Simulation summary

When Ca8Pd7Ag [Pm-3m] (spin-orbit: if heavy) is calculated with r2SCAN, the ρ(300 K) for 8 nm × 8 nm wire (r2SCAN, SOC-corrected where applicable) is 25.9 μΩ-cm. When Zr2BS [P63/mmc] (spin-orbit: if heavy) is calculated with r2SCAN, the ρ(300 K) for 8 nm × 8 nm wire (r2SCAN, SOC-corrected where applicable) is 29.9 μΩ-cm. We ran r2SCAN on O2 S4 Si4 Zr5 [I4mm] (spin-orbit: if heavy) and found that its ρ(300 K) for 8 nm × 8 nm wire (r2SCAN, SOC-corrected where applicable) is 65.8 μΩ-cm. When Ca4 N3 Sc1 [R-3m] (spin-orbit: if heavy) is calculated with r2SCAN, the ρ(300 K) for 8 nm × 8 nm wire (r2SCAN, SOC-corrected where applicable) is 21.4 μΩ-cm. When N1 Ti1 Zr2 [Immm] is calculated with r2SCAN, the ρ(300 K) for 8 nm × 8 nm wire (r2SCAN, SOC-corrected where applicable) is 29.4 μΩ-cm, the electron transport relaxation time τ_tr at room temperature (Drude model, r2SCAN, incl. any SOC correction) is 11.2 fs, the phonon-limited resistivity at 77 K from the Ziman formula (r2SCAN, including any spin-orbit correction) is 4.41 μΩ-cm, the plasma frequency (r2SCAN, with any SOC correction) is 3.52 eV, the phonon-limited temperature coefficient of resistivity α (300 K) is 0.387 % per K and the resistivity anisotropy ρ_max/ρ_min (r2SCAN, with any spin-orbit correction) is 2.52. When Zr2CH2 [P-3m1] (spin-orbit: if heavy) is calculated with r2SCAN, the ρ(300 K) for 8 nm × 8 nm wire (r2SCAN, SOC-corrected where applicable) is 32.7 μΩ-cm. When Al2 Ni3 Zn1 [P4/mmm] (spin-orbit: if heavy) is calculated with r2SCAN, the ρ(300 K) for 8 nm × 8 nm wire (r2SCAN, SOC-corrected where applicable) is 16.5 μΩ-cm. When C1 N2 Ti1 V2 [P6_3/mmc] (spin-orbit: if heavy) is calculated with r2SCAN, the ρ(300 K) for 8 nm × 8 nm wire (r2SCAN, SOC-corrected where applicable) is 48.8 μΩ-cm. We ran r2SCAN on B3 Cr5 [I4/mcm] and found that its ρ(300 K) for 8 nm × 8 nm wire (r2SCAN, SOC-corrected where applicable) is 29.8 μΩ-cm, its electron transport relaxation time τ_tr at room temperature (Drude model, r2SCAN, incl. any SOC correction) is 8.8 fs, its phonon-limited resistivity at 77 K from the Ziman formula (r2SCAN, including any spin-orbit correction) is 1.56 μΩ-cm, its plasma frequency (r2SCAN, with any SOC correction) is 4.57 eV, its relative increase in electron-phonon resistivity with temperature at room temperature in r²SCAN (spin-orbit correction included, if any) is 0.435 % per K and its ratio of the largest to the smallest principal resistivity is 1.25. When rock-salt TiN [Fm-3m] (spin-orbit: if heavy) is calculated with r2SCAN, the ρ(300 K) for 8 nm × 8 nm wire (r2SCAN, SOC-corrected where applicable) is 21.1 μΩ-cm. When C2 Si1 Zr3 [P6_3/mmc] is calculated with r2SCAN, the ρ(300 K) for 8 nm × 8 nm wire (r2SCAN, SOC-corrected where applicable) is 46.7 μΩ-cm, the electron transport relaxation time τ_tr at room temperature (Drude model, r2SCAN, incl. any SOC correction) is 7.5 fs, the phonon-limited resistivity at 77 K from the Ziman formula (r2SCAN, including any spin-orbit correction) is 5.25 μΩ-cm, the plasma frequency (r2SCAN, with any SOC correction) is 4.56 eV, the relative increase in electron-phonon resistivity with temperature at room temperature in r²SCAN (spin-orbit correction included, if any) is 0.380 % per K and the resistivity anisotropy ρ_max/ρ_min (r2SCAN, with any spin-orbit correction) is 1.18. When Al1 B2 N2 Ti2 [R-3m] (spin-orbit: if heavy) is calculated with r2SCAN, the ρ(300 K) for 8 nm × 8 nm wire (r2SCAN, SOC-corrected where applicable) is 22.2 μΩ-cm. When N4 Sc1 Zr3 [Pm-3m] (spin-orbit: if heavy) is calculated with r2SCAN, the ρ(300 K) for 8 nm × 8 nm wire (r2SCAN, SOC-corrected where applicable) is 20.2 μΩ-cm. When C2 Ni1 Y1 [Amm2] is calculated with r2SCAN, the ρ(300 K) for 8 nm × 8 nm wire (r2SCAN, SOC-corrected where applicable) is 44.5 μΩ-cm, the electron transport relaxation time τ_tr at room temperature (Drude model, r2SCAN, incl. any SOC correction) is 7.6 fs, the phonon-limited resistivity at 77 K from the Ziman formula (r2SCAN, including any spin-orbit correction) is 8.20 μΩ-cm, the plasma frequency (r2SCAN, with any SOC correction) is 3.21 eV, the relative increase in electron-phonon resistivity with temperature at room temperature in r²SCAN (spin-orbit correction included, if any) is 0.405 % per K and the resistivity anisotropy ρ_max/ρ_min (r2SCAN, with any spin-orbit correction) is 3.97. We ran r2SCAN on Ba5 Cu4 Pd4 [Immm] and found that its ρ(300 K) for 8 nm × 8 nm wire (r2SCAN, SOC-corrected where applicable) is 34.3 μΩ-cm, its electron transport relaxation time τ_tr at room temperature (Drude model, r2SCAN, incl. any SOC correction) is 22.3 fs, its phonon-limited resistivity at 77 K from the Ziman formula (r2SCAN, including any spin-orbit correction) is 6.23 μΩ-cm, its plasma energy ħω_p (r2SCAN) is 2.73 eV, its relative increase in electron-phonon resistivity with temperature at room temperature in r²SCAN (spin-orbit correction included, if any) is 0.343 % per K and its resistivity anisotropy ρ_max/ρ_min (r2SCAN, with any spin-orbit correction) is 2.35. When C2 N1 Sc2 V1 [P6_3/mmc] (spin-orbit: if heavy) is calculated with r2SCAN, the ρ(300 K) for 8 nm × 8 nm wire (r2SCAN, SOC-corrected where applicable) is 31.7 μΩ-cm.